Calculated properties

crystal & space group & theory & remark & result & experiment \\
\hline
NiCr$_{5}$O$_{9}$ & P$\bar{3}$, #147 & r²SCAN+U & - & gap slope with pressure -4.2 meV/GPa; calculated gap slope with log volume 0.94 eV; calculated least direct gap slope with log volume 1.32 eV; log moment slope with log volume 0.28; hydrostatic bulk modulus 224 GPa & - \\
Na$_{2}$SnGe$_{2}$O$_{6}$(OH)$_{2}$ & P$\bar{1}$, #2 & r2SCAN meta-GGA & - & gap slope with pressure 38.1 meV/GPa; calculated gap slope with log volume -2.37 eV; calculated least direct gap slope with log volume -2.65 eV; hydrostatic bulk modulus 62.3 GPa & - \\
InP$_{5}$ & Pmc2$_{1}$, #26 & r²SCAN+rVV10 & - & gap slope with pressure -144 meV/GPa; calculated gap slope with log volume 3.56 eV; calculated least direct gap slope with log volume 4.65 eV; hydrostatic bulk modulus 24.8 GPa & - \\
Ca2Ag5F12 & P-1 & r2SCAN meta-GGA & - & gap slope with pressure -19.5 meV/GPa; calculated gap slope with log volume 0.60 eV; calculated least direct gap slope with log volume 0.47 eV; log moment slope with log volume 0.03; hydrostatic bulk modulus 30.9 GPa & - \\
(NH$_{4}$)$_{2}$Nd$_{2}$(CO$_{3}$)(C$_{2}$O$_{4}$)$_{3}$·2H$_{2}$O & P$\bar{1}$, #2 & r²SCAN+rVV10 & 4f levels left out & gap slope with pressure -9.6 meV/GPa; calculated gap slope with log volume 0.34 eV; calculated least direct gap slope with log volume 0.30 eV; hydrostatic bulk modulus 35.3 GPa & - \\
Ca$_{6}$PdO$_{8}$ & Fm$\bar{3}$m, #225 & r2SCAN meta-GGA & - & gap slope with pressure 1.9 meV/GPa; calculated gap slope with log volume -0.22 eV; calculated least direct gap slope with log volume -0.22 eV; hydrostatic bulk modulus 113 GPa & - \\
C14H9O10S2Yb & P-1 & r²SCAN+rVV10 & - & gap slope with pressure 32.6 meV/GPa; calculated gap slope with log volume -0.58 eV; calculated least direct gap slope with log volume -0.57 eV; hydrostatic bulk modulus 17.8 GPa & - \\
C$_{9}$H$_{10}$Cl$_{2}$CuN$_{2}$ & P$\bar{1}$, #2 & r²SCAN+rVV10 & - & gap slope with pressure -26.8 meV/GPa; calculated gap slope with log volume 0.35 eV; calculated least direct gap slope with log volume 0.25 eV; hydrostatic bulk modulus 12.9 GPa & - \\
Sr$_{3}$Ta$_{6}$Si$_{4}$O$_{26}$ & P$\bar{6}$2m, #189 & r2SCAN meta-GGA & - & gap slope with pressure 56.6 meV/GPa; calculated gap slope with log volume -5.33 eV; calculated least direct gap slope with log volume -5.32 eV; hydrostatic bulk modulus 94.1 GPa & - \\
NiTi$_{3}$Sb$_{2}$(PO$_{4}$)$_{6}$ & R3, #146 & r²SCAN+U & - & gap slope with pressure -13.0 meV/GPa; calculated gap slope with log volume 0.54 eV; calculated least direct gap slope with log volume 0.47 eV; log moment slope with log volume 0.01; hydrostatic bulk modulus 41.7 GPa & - \\
Ba$_{3}$AlHO$_{4}$ & Pnma, #62 & r2SCAN meta-GGA & - & gap slope with pressure -2.1 meV/GPa; calculated gap slope with log volume 0.15 eV; calculated least direct gap slope with log volume 0.64 eV; hydrostatic bulk modulus 71.2 GPa & - \\
MgZrRhAl & F-43m & r2SCAN meta-GGA & - & gap slope with pressure 13.8 meV/GPa; calculated gap slope with log volume -1.83 eV; calculated least direct gap slope with log volume -1.21 eV; hydrostatic bulk modulus 133 GPa & - \\
Ba$_{2}$Zn$_{2}$P$_{3}$ & C2/m, #12 & r²SCAN+rVV10 & - & gap slope with pressure -16.5 meV/GPa; calculated gap slope with log volume 0.88 eV; calculated least direct gap slope with log volume 0.69 eV; hydrostatic bulk modulus 53.1 GPa & - \\
Cs$_{2}$Na$_{2}$IrO$_{4}$ & C2/m, #12 & r2SCAN meta-GGA & - & gap slope with pressure -5.7 meV/GPa; calculated gap slope with log volume 0.28 eV; calculated least direct gap slope with log volume 0.36 eV; log moment slope with log volume 0.07; hydrostatic bulk modulus 48.0 GPa & - \\
MnCr$_{2}$Se$_{4}$ & Fd$\bar{3}$m, #227 & r2SCAN meta-GGA & - & gap slope with pressure 8.7 meV/GPa; calculated gap slope with log volume -0.65 eV; calculated least direct gap slope with log volume -1.26 eV; log moment slope with log volume 0.30; hydrostatic bulk modulus 75.1 GPa & - \\
Mn$_{2}$(PO$_{4}$)Cl & Pna2$_{1}$, #33 & r²SCAN+U & - & gap slope with pressure 11.7 meV/GPa; calculated gap slope with log volume -0.91 eV; calculated least direct gap slope with log volume -1.01 eV; log moment slope with log volume 0.07; hydrostatic bulk modulus 77.5 GPa & - \\
BeP$_{2}$ & P2$_{1}$/c, #14 & r2SCAN meta-GGA & - & gap slope with pressure -17.0 meV/GPa; calculated gap slope with log volume 1.48 eV; calculated least direct gap slope with log volume 1.12 eV; hydrostatic bulk modulus 86.8 GPa & - \\
Ba6Te2Se3S & C2/m & r²SCAN+rVV10 & - & gap slope with pressure -55.6 meV/GPa; calculated gap slope with log volume 2.11 eV; calculated least direct gap slope with log volume 2.06 eV; hydrostatic bulk modulus 37.9 GPa & - \\
PbTiO$_{3}$ & P2/c, #13 & r2SCAN meta-GGA & - & gap slope with pressure -1.9 meV/GPa; calculated gap slope with log volume 0.09 eV; calculated least direct gap slope with log volume 0.53 eV; hydrostatic bulk modulus 43.9 GPa & PbTiO3 (tetragonal perovskite, P4mm): bulk modulus = 85.7 GPa (X-ray diffraction) \\
MoO$_{2}$Br$_{2}$ & Cc, #9 & r²SCAN+rVV10 & - & gap slope with pressure -119 meV/GPa; calculated gap slope with log volume 2.90 eV; calculated least direct gap slope with log volume 2.94 eV; hydrostatic bulk modulus 24.3 GPa & - \\
BaSrF$_{4}$ & P4/mmm, #123 & r2SCAN meta-GGA & - & gap slope with pressure 43.7 meV/GPa; calculated gap slope with log volume -2.92 eV; calculated least direct gap slope with log volume -3.79 eV; hydrostatic bulk modulus 66.8 GPa & - \\
BaSrMgSe3 & Pnma & r²SCAN+rVV10 & - & gap slope with pressure -44.2 meV/GPa; calculated gap slope with log volume 1.91 eV; calculated least direct gap slope with log volume 1.91 eV; hydrostatic bulk modulus 43.2 GPa & - \\
LaOS & Cmce, #64 & r2SCAN meta-GGA & - & gap slope with pressure 7.4 meV/GPa; calculated gap slope with log volume -0.69 eV; calculated least direct gap slope with log volume -1.16 eV; hydrostatic bulk modulus 92.5 GPa & - \\
BaRuO$_{5}$ & R$\bar{3}$c, #167 & r2SCAN meta-GGA & - & gap slope with pressure -56.2 meV/GPa; calculated gap slope with log volume 2.01 eV; calculated least direct gap slope with log volume 1.98 eV; hydrostatic bulk modulus 35.8 GPa & - \\